First-principles data

formula & space group & method & real part of the dielectric function at 633 nm & optical dielectric constant (imaginary part, 633 nm) \\
\hline
La2Ir3Al9 & Cmcm, no. 63 & DFT (r2SCAN) & 18 & 17 \\
Zr3Ni2IrAl3 & P-62m & DFT (r2SCAN) & 1.4 & 30 \\